DFT results

We ran binary-encounter-Bethe (BEB) theory on Hartree-Fock orbitals with an ωB97M-V threshold on gaseous InCl2(OH2) (name: aquadichloroindium) (remark: not checked against measurements) and found that its maximum total ionisation cross section by electron impact is 12.2 Å² and its electron energy at the peak of the ionisation cross section is 75 eV.
We ran binary-encounter-Bethe (BEB) theory on Hartree-Fock orbitals with an ωB97M-V threshold on gaseous Mg(CF3)Cl (name: chloro(trifluoromethyl)magnesium) (remark: not checked against measurements) and found that its maximum total ionisation cross section by electron impact is 9.49 Å² and its electron energy at the peak of the ionisation cross section is 90 eV.
When gaseous Zn(MeCp) (name: (methylcyclopentadienyl)zinc) is calculated with binary-encounter-Bethe (BEB) theory on Hartree-Fock orbitals with an ωB97M-V threshold (remark: not checked against measurements), the maximum total ionisation cross section by electron impact is 16.4 Å² and the electron energy at the peak of the ionisation cross section is 73 eV.
When gaseous AcOtBu (name: tert-butyl acetate) is calculated with binary-encounter-Bethe (BEB) theory on Hartree-Fock orbitals with an ωB97M-V threshold, the maximum total ionisation cross section by electron impact is 17.1 Å².